Simulation summary

monoclinic NaWF6 [C2/m]
functional: HSE
calculated band gap: 2.1 eV

orthorhombic Ca6Mg5Sn [Cmmm]
functional: r²SCAN
calculated band gap: 0.0 eV

monoclinic Bi3SbTe6 [P21/m]
functional: HSE
calculated band gap: 0.9 eV

orthorhombic Cs3PO3F2 [Fmm2]
functional: HSE
calculated band gap: 6.3 eV